DFT results

rhombohedral Al2CaO6Zr (space group R32, no. 155) was studied in DFT-LDA, where its electron effective mass m* equals 1.66 m₀.
Ga4PAs2Sb (space group Pmm2) was studied in DFT-LDA (remark: doubtful: the gap is so narrow that the bands may be inverted), where its electron effective mass m* equals 0.03 m₀.
monoclinic ordered Sc0.25In0.75N (space group Cm, no. 8) (+2.4% biaxial strain parallel to (001)) was studied in GGA-PBEsol, where its electron effective mass m* equals 0.11 m₀.
Within DFT-LDA, perovskite F3MnTl is found to have an electron effective mass m* of 0.48 m₀.
monoclinic GaIn3Se3Te (space group Pm, no. 6) (ε_biax = -2.25% in the (001) plane, all other strains zero) was studied in PBE+D3(BJ), where its electron effective mass m* equals 0.08 m₀.
Within GGA-PBEsol, Ta2O5 (space group Pmm2) (-1.5% uniaxial strain along [100]) is found to have an electron effective mass m* of 0.55 m₀.
orthorhombic Al2InN8Sc3Y2 (space group Pmm2, no. 25) was studied in r²SCAN, where its electron effective mass m* equals 0.36 m₀.
Within GFN1-xTB (tight binding), C (space group Fd-3m) (-2% biaxial strain in the (001) plane) is found to have an electron effective mass m* of 0.36 m₀. Measurements on unstrained C (diamond, Fd-3m) find an electron mass of 0.386 m_e (single crystal, conductivity, time-resolved cyclotron resonance).
Within GGA-PBE, B4SbAs2P (space group P-42m) (remark: doubtful) is found to have an electron effective mass m* of 0.31 m₀.
Within GGA-PBE, orthorhombic Ba3HfO9Ti2 (space group Pmm2, no. 25) (+2.4% biaxial strain parallel to (100)) (remark: doubtful) is found to have an electron effective mass m* of 0.88 m₀.
trigonal S4Se2Sn3 (space group P3m1, no. 156) was studied in PBE+D3(BJ), where its electron effective mass m* equals 0.34 m₀.
Within GGA-PBE, tetragonal GdO4V (space group I41/amd, no. 141) (ε_biax = +2% in the (110) plane, all other strains zero) is found to have an electron effective mass m* of 1.13 m₀.
Within r²SCAN+D3(BJ), trigonal ordered AlSe0.75S0.25 (space group P3m1, no. 156) is found to have an electron effective mass m* of 0.55 m₀.
tetragonal LuO4Ta (space group P-4m2, no. 115) was studied in DFT-LDA (remark: doubtful), where its electron effective mass m* equals 0.62 m₀.
Within GGA-PBE, HgZn4S5 (space group R3m) (+2.4% shear strain between [0001] and [11-20]) is found to have an electron effective mass m* of 0.14 m₀.
Within GGA-PBEsol, α-quartz GeO2 (-0.75% [1-100] uniaxial strain) is found to have an electron effective mass m* of 0.40 m₀.
hexagonal AgNa5Te3 (space group P-62m, no. 189) was studied in GGA-PBEsol, where its electron effective mass m* equals 0.17 m₀.
orthorhombic ordered In0.8Al0.2P (space group Imm2, no. 44) (under an applied pressure of 8 GPa) was studied in AM05, where its electron effective mass m* equals 0.12 m₀.
orthorhombic HfO8Ti2Zr (space group Amm2, no. 38) was studied in r²SCAN (remark: doubtful), where its electron effective mass m* equals 1.14 m₀.
trigonal ordered GaSe0.75S0.25 (space group P3m1, no. 156) (applied [11-20]–[0001] shear of +1.2%) was studied in rev-vdW-DF2, where its electron effective mass m* equals 0.13 m₀.
WO3 (space group P4/nmm) (+1.5% uniaxial strain along [001]) was studied in PW91 (remark: doubtful), where its electron effective mass m* equals 0.24 m₀. Measurements on unstrained WO3 (P21/c) find an electron mass of 0.9 m_e (298 K, approximate value).
cubic ordered Ba0.5Sr0.5F2 (space group Fd-3m, no. 227) was studied in PBEsol+D3(BJ), where its electron effective mass m* equals 0.50 m₀.
Within GGA-PBE, orthorhombic Nb2O10TaV (space group Amm2, no. 38) (remark: doubtful) is found to have an electron effective mass m* of 1.05 m₀.
Within PBE+D3(BJ), monoclinic Br2Pd (space group C2/c, no. 15) is found to have an electron effective mass m* of 0.59 m₀.
monoclinic Li3Nb2O9Ta (space group Cm, no. 8) was studied in DFT-LDA, where its electron effective mass m* equals 0.96 m₀.
monoclinic ordered InP0.875As0.125 (space group Cm, no. 8) (ε_biax = -3% in the (010) plane, all other strains zero) was studied in GGA-PBE, where its electron effective mass m* equals 0.05 m₀.
rhombohedral BrNaPSc (space group R3m, no. 160) was studied in GGA-PBE, where its electron effective mass m* equals 1.59 m₀.
Within GGA-PBEsol, hexagonal AlGaIn2S6 (space group P-6m2, no. 187) (under an applied pressure of 3 GPa) is found to have an electron effective mass m* of 0.12 m₀.
monoclinic Cu7O4Tl (space group C2/m, no. 12) was studied in r²SCAN, where its electron effective mass m* equals 0.22 m₀.
orthorhombic B7InN8 (space group Cmm2, no. 35) was studied in PBE+D3(BJ), where its electron effective mass m* equals 0.77 m₀.
Within DFT-LDA, monoclinic Cd2MgO6Zn3 (space group Cm, no. 8) (ε_biax = +3.6% in the (100) plane, all other strains zero) is found to have an electron effective mass m* of 0.09 m₀.
monoclinic ordered AlP0.375As0.625 (space group Pm, no. 6) (-3.6% [001] uniaxial strain) was studied in DFT-LDA, where its electron effective mass m* equals 0.32 m₀.